Calculated properties

HfMo2O6 (space group P21/c) by r2SCAN => energy of formation -2.57 eV/atom
HfAgSn2 (space group I4/mmm) by r2SCAN => energy of formation -0.01 eV/atom
orthorhombic V3ZnN (space group Cmcm, orthorhombic) by r2SCAN => energy of formation -0.65 eV/atom
monoclinic Ga3ZrO6 (space group C2/m, monoclinic) by r2SCAN => energy of formation -2.46 eV/atom
orthorhombic LaWO5 (space group Cmcm, orthorhombic) by r2SCAN+rVV10 => energy of formation -2.73 eV/atom
CuNiCoSnS4 (space group P1) by r2SCAN+rVV10 => energy of formation -0.43 eV/atom
monoclinic Ni5GeO4(BO3)2 (space group C2/c, monoclinic) by r2SCAN+U => energy of formation -1.76 eV/atom
SnGeO4 (space group I41/amd) by r2SCAN+rVV10 => energy of formation -1.77 eV/atom